First-principles data

An O atom (bonded to 1 O at 1.49 Å and 2 Al at 1.88 to 1.89 Å; bonded to the added O; 3.0 Å into the amorphous Al2O3 from the interface) at interstitial O (charge 0; 2.3 Å into the amorphous Al2O3 from the interface) in a stack of Al2O3 on InGaZnO4 (both amorphous) was studied in HSE (remark: one small model of the interface; includes a wider rearrangement of the stack; atoms move off their sites), where its net charge on O from ground-state IAO population analysis equals -0.44 e.